DFT results

tetragonal Bi4Ti (P4/mcc, tetragonal) by r2SCAN+rVV10 → Ti 3d orbital occupancy per atom 3.0, E_F-referenced center of mass of the occupied Ti 3d partial DOS -1.15 eV, Bi 6s orbital occupancy per atom 1.9, E_F-referenced center of mass of the occupied Bi 6s partial DOS -10.76 eV, Bi 6p orbital occupancy per atom 3.2, E_F-referenced center of mass of the occupied Bi 6p partial DOS -2.56 eV
Li4V5O10 (P1) by DFT-HSE06 → highest V on-site moment magnitude within atom-centered spheres 1.50 μ_B
monoclinic Ga3MgZn (P2_1/m, monoclinic) by DFT-r2SCAN → absorption cross section per particle volume (C_abs/V) for a small sphere immersed in water, 400 to 700 nm 5.5 μm²/μm³, absorption cross section per particle volume (C_abs/V) for a small sphere immersed in water, 700 to 1350 nm 1.5 μm²/μm³
monoclinic C14H19NO4 (P2_1, monoclinic) by r2SCAN+rVV10 → mean Bader effective charge Q_B of C 0.28 e, mean Bader effective charge Q_B of H 0.12 e, mean Bader effective charge Q_B of O -1.23 e, mean Bader effective charge Q_B of N -1.31 e